r2SCAN+U run on Cr2VMoO6 in R3, rhombohedral finished: u_rms,∥c(Cr, 298 K) = 0.057 angstrom, u_rms of Cr perpendicular to c at 298 K = 0.055 angstrom, u_rms,∥c(V, 298 K) = 0.058 angstrom, u_rms of V perpendicular to c at 298 K = 0.057 angstrom, u_rms,∥c(Mo, 298 K) = 0.056 angstrom, u_rms of Mo perpendicular to c at 298 K = 0.054 angstrom
PBEsol + spin-orbit coupling run on Y2HfN3 in P-3m1, trigonal finished: r.m.s. band velocity at the Fermi level = 0.88 ×10⁶ m/s, ω_log = 36 meV, ħω̄_2 = 45 meV, product λ⟨ω²⟩ of electron-phonon coupling strength and mean-square phonon energy = 720 meV², energy below which phonons contribute 50% of the EPC constant λ = 51 meV, ħω_max = 70 meV
r2SCAN+rVV10 run on Sr2TeI2 in P-3m1, trigonal, for T = 300 K finished: phonon thermal conductivity in the a direction inside one 100 nm grain = 1.9 W/m·K, lattice thermal conductivity κL of an individual 100 nm crystallite along the b axis = 1.9 W/m·K, phonon thermal conductivity in the c direction inside one 100 nm grain = 0.47 W/m·K
r²SCAN run on zinc hexafluorostannate in R-3, rhombohedral (remark: without LO-TO splitting) finished: highest-frequency Γ mode without LO–TO splitting = 617 1/cm
r2SCAN+rVV10 run on Ba3Bi2Te2S4 in R-3m, rhombohedral (remark: without LO-TO splitting) finished: highest-frequency Γ mode without LO–TO splitting = 255 1/cm
r2SCAN+rVV10 run on Ba2NiZrS5 in Cmc21, at 600 K finished: κph = 1.0 W/m·K, isotopically pure lattice thermal conductivity = 1.0 W/m·K, κL at 100 nm grain size = 0.88 W/m·K, lattice thermal diffusivity = 0.60 mm²/s, ρc_v = 1.66 MJ/(m³ K), heat-capacity-weighted mean anharmonic linewidth relative to frequency (%) = 6.6
r2SCAN + spin-orbit coupling run on ordered GaSb0.75As0.25 in P-43m, cubic (remark: The undoped crystal's own electrons and holes change the coefficient by 10 μV/K or more up to 10¹⁹ per cm³ at 300 K, up to 10¹⁹ at 600 K and up to 10²⁰ at 900 K, and the second set's often at heavier doping and lower temperature too. Those values, of which some even have their sign reversed, hang on the overlap, and on giving electrons and holes the same relaxation time. r2SCAN can close a real gap. HSE06 gives these bands a gap of 0.27 eV) finished: intrinsic Seebeck coefficient at 300 K with DOS scattering = -82 μV K⁻¹, intrinsic Seebeck coefficient at 600 K with DOS scattering = -77 μV K⁻¹, intrinsic Seebeck coefficient at 900 K with DOS scattering = -72 μV K⁻¹
r2SCAN+rVV10 run on FeNbTe3 in P21/m, monoclinic finished: minimum Fe–Te interatomic distance = 2.55 angstrom, minimum Nb–Te interatomic distance = 2.77 angstrom